Computed values

According to DFT (PBEsol), AgSbSe in C2/m (on the lattice of AgSbTe) (remark: doubtful: a control may not isolate what it is meant to, or may not be quite as described) has a lowest optical phonon at the zone centre (negative if imaginary) of 22.41 cm⁻¹.

At the PET-OMat-S+D3(BJ) (machine-learned potential) level, V2O5 in P-1 shows a lowest optical phonon at the zone centre (negative if imaginary) of 73.49 cm⁻¹.

At the PET-OMat-S (machine-learned potential) level, Li7O2Cl3 in I4/mmm shows a lowest optical phonon at the zone centre (negative if imaginary) of 85.37 cm⁻¹.

At the hybrid DFT (HSE06) level, Sc3InGaN5 in Imm2 shows a lowest optical phonon at the zone centre (negative if imaginary) of -67.40 cm⁻¹.

According to GFN1-xTB (tight binding), In5P4Sb in I-4 (on the lattice of In5As4Sb) has a lowest optical phonon at the zone centre (negative if imaginary) of 49.83 cm⁻¹.

At the DFT (r2SCAN) level, Cd2HgSeTe2 in Imm2 shows a lowest optical phonon at the zone centre (negative if imaginary) of 20.84 cm⁻¹.

According to DFT (r2SCAN), MnIrCoGe in F-43m has a lowest optical phonon at the zone centre (negative if imaginary) of 179.3 cm⁻¹.

According to hybrid DFT (HSE06), NiSc in Cmcm has a lowest optical phonon at the zone centre (negative if imaginary) of 144.9 cm⁻¹.